r²SCAN + SOC + Boltzmann transport with a constant mean free path predicts that orthorhombic YNiSn [#62] (r2SCAN structure, axes b < a < c) (remark: not checked against measurements) has an orbital contribution to the transverse MR ratio (3-axis avg., B·λ = 100 T·nm) of 3.1 %, an orbital contribution to the transverse MR ratio (3-axis avg., B·λ = 1000 T·nm) of 65 %, a longitudinal orbital MR ratio [ρ(B) − ρ(0)]/ρ(0) at Bℓ = 100 T nm, three-axis mean of 1.3 % and a longitudinal orbital MR ratio [ρ(B) − ρ(0)]/ρ(0) at Bℓ = 1000 T nm, three-axis mean of 21 %.